Simulation summary

CdTl<sub>2</sub>Cl<sub>4</sub> in Pbam was studied in DFT-HSE06, where its calculated bandgap energy equals 3.72 eV.

AgMg<sub>2</sub>N in Cmcm was studied in DFT-HSE06, where its calculated bandgap energy equals 0.00 eV.

PuNp<sub>2</sub>Na<sub>3</sub>Se<sub>6</sub> in C2/m was studied in DFT-HSE06, where its calculated bandgap energy equals 1.50 eV.

Sc<sub>2</sub>OBr<sub>2</sub> in C2/m was studied in DFT-HSE06, where its calculated bandgap energy equals 0.64 eV.